crystal; system; method; remark; singlet–triplet splitting ΔEST (singlet minus triplet, no ZPE) [eV]
gaseous ZrH2Cl⁻; triplet, anion of: chlorodihydridozirconium; B2GP-PLYP-D3(BJ)//ωB97X-D3(BJ); "the singlet is spin-contaminated, so the true gap may differ much; a ground state's spin is unsure"; 0.07
gaseous Ir(C5Me5)(CO); name: carbonyl(pentamethylcyclopentadienyl)iridium; r2SCAN-D4//ωB97X-D3(BJ); "the singlet is spin-contaminated, so the true gap may differ much; a ground state's spin is unsure"; 0.11
gaseous IrMe; name: methyliridium; PBE0-D3(BJ)//ωB97X-D3(BJ); the singlet is spin-contaminated, so the true gap is probably about twice this; 0.35
gaseous Ir(PF3)⁺; triplet, cation of: (trifluorophosphine)iridium; B2GP-PLYP-D3(BJ)//ωB97X-D3(BJ); the singlet is spin-contaminated, so the true gap is probably about twice this; 0.25